Computed values

When the point defect Co_i in monoclinic hafnium(IV) oxide (total spin moment of 2 μB in the +1 charge state and 1 μB in the 0 charge state, with a metastable structure in the +1 charge state) is calculated with DFT-r2SCAN (remark: such values missed their lab check), the relaxation energy (charge +1, from the geometry of charge 0) is 1.10 eV, the Huang Rhys factor (charge +1, from the geometry of charge 0) is 47, the effective phonon energy (charge +1, along the +1/0 configuration coordinate) is 19 meV, the relaxation energy (charge 0, from the geometry of charge +1) is 1.26 eV, the Huang Rhys factor (charge 0, from the geometry of charge +1) is 43 and the effective phonon energy (charge 0, along the +1/0 configuration coordinate) is 25 meV.